Formula & Case & Method & Remark & Core-level Zn 2p3/2 binding-energy shift (relative to the substrate's own line) [eV] \\
\hline
clean amorphous InGaZnO4 surface & surface Zn atom (bonded to 4 O; 1.6 Å below the adsorbate-free surface's top heavy atom) beside the adsorbed product of the step Ta(NMe2)5 → Ta(NMe2)4* + NMe2*, coverage 0.86 × 10¹⁴ cm⁻² & HSE06 ΔSCF on r²SCAN+rVV10 geometries & its lab check passed, but had no case like this; one small patch, and a learned potential made the glass; the product may have lower forms & -0.10 \\